We ran DFT (PBEsol) on TiMo2B6 in R-3m and found that its bulk modulus is 296 GPa.
We ran GW (G₀W₀@PBE) on calcium zirconate in P3m1, trigonal (+2% biaxial (0001) strain at constant perpendicular cell length) and found that its calculated smallest direct gap is 5.335 eV.